First-principles data

At the r²SCAN level, Ca2Ag7Zn [P-4m2] shows a colour CIELAB (L*) of 91, a colour CIELAB (a*) of 0.00, a colour CIELAB (b*) of 4 and a colour CIELAB (C*) of 4.
According to r²SCAN, Ta3Nb2Ir [No. 65] has a colour CIELAB (L*) of 81, a colour CIELAB (a*) of 1, a colour CIELAB (b*) of 3 and a colour CIELAB (C*) of 4.